DFT results

monoclinic Zr5Ti7O24 (Pc, #7)
functional: r2SCAN+rVV10
formation enthalpy: -3.55 eV atom⁻¹

monoclinic InIr2O6 (P21/m, #11), chlorine in an interstitial position (Cl_i)
functional: r²SCAN
remark: may include the filling of a band
interstitial chlorine binding energy: -3.44 eV

monoclinic HfTeO5 (P21/c, #14)
functional: r²SCAN
formation enthalpy: -2.15 eV atom⁻¹

TbFeAl (Amm2)
functional: r²SCAN
shear modulus: 52 GPa
E: 129 GPa

β-LaSc3(BO3)4 (R32, #155)
functional: HSE
formation enthalpy: -3.20 eV atom⁻¹

β-In2S3
functional: r²SCAN
remark: or more
highest hole effective mass in any crystal direction: 50 mₑ

trigonal K2TeS3 (P-3, #147)
functional: r2SCAN+rVV10
STH level depth: 1.39 eV
hole self-trapping energy: 0.33 eV

monoclinic Cs2CO3 (P21/c, #14), (100) surface plane
functional: r2SCAN+rVV10
depth of the conduction band minimum below the vacuum level in semilocal DFT: -0.01 eV
semi-local DFT ionization potential (IP): 4.04 eV

cubic Rh2CuSb (Fm-3m, #225)
functional: r2SCAN+rVV10
unscreened plasma frequency along a: 5.11 eV
plasma frequency for light polarized along b: 5.11 eV
unscreened plasma frequency along c: 5.11 eV
highest Drude plasma frequency along any direction: 5.11 eV

monoclinic Hg2CdSeS2 (Cm, #8)
functional: r²SCAN
volume per atom: 26.9 Å^3/atom

triclinic Ca16CrSi7O32 (P1, #1)
functional: r²SCAN
mass per unit volume: 3.36 g/cm³
decomposition energy ΔE_d (compound minus competing phases): 19 meV per atom
cohesive energy: 6.11 eV atom⁻¹

hexagonal GeW17Se36 (P-6m2, #187)
functional: r2SCAN+rVV10
remark: the magnetic order is undecided
largest atomic magnetic moment: 0.19 Bohr magnetons
saturation magnetisation μ_0M_s: 0.02 T
energy gain of the FM state over the most stable alternative spin configuration: 0.0 meV per magnetic atom